Formula	Symmetry	System	Functional	Remark	Principal ²⁷Al hyperfine coupling of smallest magnitude [MHz]	Intermediate-magnitude principal component of A(²⁷Al) [MHz]	Largest-magnitude principal value of the ²⁷Al hyperfine tensor [MHz]
wurtzite AlN	P63mc	Hf on Al's site next to a vacancy of N, charge 0, spin 1, about Cs symmetry, nucleus: Al with 3 N at 1.90 to 1.92 Å, 2.92 Å from the atom with the most spin, mean of 2 alike	HSE	the isotropic part lacks core polarization	89.7	91.6	116